compound	space group	case	expt.	functional	remark	result
TaNiGa	Cmcm	-	-	DFT (r2SCAN)	-	longest distance from Ta to its first shell of neighbours 2.928 Å
NiAs-type ScTe	P63/mmc	-1.6% uniaxial strain along [11-20]	-	DFT (r2SCAN)	-	volume 25.6 Å³/atom
BaBi4CaIn2	Imma, no. 74	using the BaCaMg2Bi4 cell parameters	-	BEEF-vdW	doubtful	density of states within about 0.4 eV of the Fermi level 0.623 states/eV per atom
Se2Si	P21/c, no. 14	-	Se2Si (phase not stated): band gap 2.4 eV	revM11	-	theoretical band gap 8.19 eV
Bi2CaO6	P-31m, no. 162	+1% (10-10) biaxial strain	-	DFT (PBEsol)	-	mean electron mass 0.33 m_e
MoOBr2	C2/m	at 6 GPa	-	rev-vdW-DF2	-	volume 19.1 Å³/atom
N5NiZr4	I4/m, no. 87	-	-	DFT (PBEsol)	-	energy of formation -1.46 eV/atom
GeSc4Se7	P-3m1, no. 164	-	-	rev-vdW-DF2	-	volume 23.8 Å³/atom